Simulation summary

Calculations on K2PuCl6 (C2/m, no. 12) with TASK yield a theoretical electronic band gap of 0.94 eV.
Calculations on CsRbScAgF6 (R3) with DFT-PBEsol yield a Debye temperature from elastic wave velocities of 210.2 K.
With DFT-PBEsol, we obtain for calcium substituting for strontium (next to 1 Au and 2 Pd) in Sr8Pd5Au (I-4, no. 82) (1 out of 16) an electronic DOS in a window of about ±0.4 eV centered on the Fermi energy of 0.467 states/eV per atom.
Calculations on the (100) surface of FrCuO (Cmcm, no. 63) (slab thickness = 9.1 Å) with DFT-r2SCAN yield an IP of 2.28 eV.
With DFT-PBEsol, we obtain for oxygen substituting for nitrogen (site 1 of 3) in Zr6N5 (C2/m, no. 12) (1 out of 15) an electronic DOS in a window of about ±0.4 eV centered on the Fermi energy of 0.377 states/eV per atom.
With DFT-r2SCAN, we obtain for the (010) surface of SnSi3 (Imm2, no. 44) (13.2 Å film with H-terminated surfaces) a theoretical minimum direct energy gap of 0.529 eV.
Calculations on a neutral xenon interstitial in Sr2CaIr (Pnma, no. 62) (vs. pure elements, 32 atoms/cell) with r2SCAN+SOC (remark: doubtful: it includes the strain energy of another functional's geometry) yield a defect formation enthalpy ΔHf of 3.26 eV.
With HSEsol, we obtain for scandium substituting for zirconium in ZrRhGa (P-62m, no. 189) (with 11.1% scandium) (remark: doubtful: the cells may differ in a second way, such as a distortion that only some of them made, so their differences needn't come from the stated change) an electronic DOS in a window of about ±0.4 eV centered on the Fermi energy of 0.425 states/eV per atom.